We ran PBE with spin-orbit coupling, by independent particles and with the shift to HSE06's gap on TlSe-type TlInS2 (space group I4/mcm) (gap: HSE06, wavelength: 589, thickness: 500) and found that its ε∞ (IPA+SOC) is 7.72.
We ran PBE with spin-orbit coupling, by independent particles and with the shift to HSE06's gap on PtS2 (space group P21/c) (gap: HSE06, wavelength: 1550, thickness: 500) and found that its ε∞ (IPA+SOC) is 9.46.